Computed values

crystal	case	method	remark	result
gaseous SiH3(hfac)	hfac: hexafluoroacetylacetonato	PBE0-D3(BJ)	-	dipole moment 0.81 D; HOMO energy -8.46 eV; calculated HOMO-LUMO gap 5.50 eV; zero-point energy 244.7 kJ/mol; standard entropy at 298 K 498 J/(mol K); harmonic wavenumber of the strongest infrared band 1243 cm-1
gaseous Pt(HCOO)(CH3)3	-	ωB97X-D3(BJ)	-	dipole moment 1.46 D
isolated neutral N–Ge atom pair	lowest electronic state found, positive if the Ge end is positive	scalar-relativistic r2SCAN	-	dipole moment (0.125 Å apart) 2.97 D; dipole moment (0.15 Å apart) 2.58 D; dipole moment (0.2 Å apart) 1.50 D; dipole moment (0.25 Å apart) -1.68 D; dipole moment (0.3 Å apart) -0.62 D; dipole moment (0.35 Å apart) 2.20 D
gaseous NiF	-	PBE0-D3(BJ)	-	dipole moment 4.63 D; HOMO energy -6.35 eV; calculated HOMO-LUMO gap 3.24 eV; zero-point energy 3.8 kJ/mol; standard entropy at 298 K 233 J/(mol K); harmonic wavenumber of the strongest infrared band 642 cm-1
gaseous Zn(SiH3)Cl	-	PBE0-D3(BJ)	-	dipole moment 2.15 D; HOMO energy -8.33 eV; calculated HOMO-LUMO gap 7.22 eV; zero-point energy 67.2 kJ/mol; standard entropy at 298 K 309 J/(mol K); harmonic wavenumber of the strongest infrared band 853 cm-1
gaseous chd	chd: 1,3-cyclohexadiene	PBE0-D3(BJ)	-	dipole moment 0.52 D; HOMO energy -6.15 eV; calculated HOMO-LUMO gap 5.41 eV; zero-point energy 322.1 kJ/mol; standard entropy at 298 K 302 J/(mol K)
gaseous MoH(SiH3)Br4	-	ωB97X-D3(BJ)	a species has a lower, rearranged form	dipole moment 0.80 D
gaseous WH(OH)F4	-	ωB97X-D3(BJ)	-	dipole moment 1.68 D
gaseous ZnC12H17NO, the monomer of Zn2(C10H12NO)2(Et)2 (C10H12NO has SMILES CC(C)N=c1cccccc1[O-])	from the crystal with space group P-1, 1 formula unit per primitive cell	rev-vdW-DF2	-	dipole moment 3.34 D
gaseous SiH2(NCO)	name: dihydrido(isocyanato)silicon	ωB97M-V without VV10//ωB97X-D3(BJ)	-	dipole moment 1.88 D
gaseous ZnMe2(OMe2)	-	PBE0-D3(BJ)	-	dipole moment 2.81 D; HOMO energy -6.71 eV; calculated HOMO-LUMO gap 6.39 eV; zero-point energy 398.9 kJ/mol; standard entropy at 298 K 432 J/(mol K); harmonic wavenumber of the strongest infrared band 704 cm-1
an isolated pair of neutral Na and Y atoms	lowest electronic state found, positive if the Y end is positive	scalar-relativistic r2SCAN	-	dipole moment (0.2 Å apart) 2.23 D; dipole moment (0.25 Å apart) 2.57 D; dipole moment (0.3 Å apart) 3.04 D; dipole moment (0.35 Å apart) 3.41 D; dipole moment (0.4 Å apart) 3.63 D; dipole moment (0.45 Å apart) 3.59 D